{"compound": "MgPd2Cu", "space_group": "P4/mmm", "method": "r²SCAN", "volume per atom [Å³/atom]": 14.2}
{"compound": "trigonal W2MoSiC4", "space_group": "P3m1", "method": "r2SCAN+rVV10", "volume per atom [Å³/atom]": 12.1}
{"compound": "Y2AgSi", "space_group": "Amm2", "method": "HSE03", "volume per atom [Å³/atom]": 23.9}
{"compound": "tetragonal Al2CS", "space_group": "I-42d", "method": "MACE-MPA-0 (machine-learned potential)", "volume per atom [Å³/atom]": 15.1}
{"compound": "tetragonal BaCd2AuZn", "space_group": "I4mm", "method": "PBEsol", "volume per atom [Å³/atom]": 24.2}
{"compound": "monoclinic Au2N2C2SO", "space_group": "Pm", "system": "+1% (001) biaxial strain", "method": "HSE06+D3", "volume per atom [Å³/atom]": 19.4}
{"compound": "trigonal HfMoSi2C4", "space_group": "P3m1", "system": "+2% (0001) biaxial strain", "method": "SOGGA11", "volume per atom [Å³/atom]": 12.7}
{"compound": "hexagonal MgTi5", "space_group": "P-6m2", "method": "r²SCAN", "volume per atom [Å³/atom]": 18.0}